Bi5SbTe6 in P3m1, -1.5% (0001) biaxial strain
functional: PBE+D3(BJ)
E(ε) − E(0): 3.248 meV per atom
average in-plane stress (tensile positive): -1.037 GPa

NbP in I4_1md, -0.75% (110) biaxial strain
functional: PET-MAD-S 1.6 (machine-learned potential)
E(ε) − E(0): 2.254 meV per atom
average in-plane stress (tensile positive): -2.988 GPa

AlBNP in P-6m2, +3% [11-20] uniaxial strain
functional: RPBE+D3
E(ε) − E(0): 14.28 meV per atom
uniaxial stress (tension positive): 10.51 GPa

MgZnO2 in R-3m, +1% [1-100] uniaxial strain
functional: PBEsol
E(ε) − E(0): 0.650 meV per atom
uniaxial stress (tension positive): 2.366 GPa

ZnS in P6_3mc, +3% (0001) biaxial strain
functional: MACE-MPA-0 (machine-learned potential)
E(ε) − E(0): 15.77 meV per atom
average in-plane stress (tensile positive): 3.955 GPa

TiNiCo2Si2 in P2_1/c, shear strain of +3.6% between the [100] and [010] directions
functional: PET-OMat-S (machine-learned potential)
E(ε) − E(0): 4.330 meV per atom
tangential stress: 3.173 GPa

In5GaTe2Se4 in P3m1, +1.5% [11-20] uniaxial strain
functional: PBE+D3(BJ)
E(ε) − E(0): 1.025 meV per atom
uniaxial stress (tension positive): 0.729 GPa

AgCu2Al3O6 in C2/m, -1.5% (001) biaxial strain
functional: PET-OMAD-S (machine-learned potential)
E(ε) − E(0): 2.894 meV per atom
average in-plane stress (tensile positive): -3.184 GPa